ordered Sr0.5Ca0.5Ge (Amm2) was studied in MACE-MPA-0 (machine-learned potential), where its cell volume per atom equals 27.2 Å³/atom.